clean W(110), surface W atom (bonded to 10 W, and to O of the adsorbate; 0.1 Å above the adsorbate-free surface's top heavy atom; one of 2 alike) beside intact adsorbed W(CO)6, coverage 0.88 per nm²; r²SCAN+rVV10 (remark: partly dissociated, with a bond stretched by over 18%; at best metastable, as a reacted form is lower); shortest bond length W-W: 2.69 Å; longest bond length W-W: 3.19 Å; bond length W-O (to the adsorbate): 2.37 Å